PdNiAuIn (Pmmm), neutral Au vacancy, 32-atom cell
functional: r2SCAN
average outward relaxation of the first-neighbor shell around the defect: -0.049 angstrom
maximum change in position of a host atom: 0.155 angstrom

Os2U (P6_3/mmc, No. 194), (10-10) facet, 4.7 Å film
functional: PBEsol
average DOS within approximately ±0.2 eV of the Fermi level: 2.631 states/eV per atom

β-MoGe2 (I4/mmm), Au substituting for Ge, 1 in 18
functional: r2SCAN-L
remark: doubtful: it includes the strain energy of another functional's geometry
substitution energy: 1.61 eV

PdGeSe3 (C2/m, No. 12), antimony-on-selenium substitution (Sb_Se) (site 1 of 3), 1 in 18
functional: RS-DDH
calculated widest gap in the density of states around E_F: 0.843 eV
calculated energy separation between the highest filled and lowest empty states: 0.843 eV
total spin moment m_s of the cell: 1 Bohr magnetons
maximum atom-resolved spin moment: 0.331 Bohr magnetons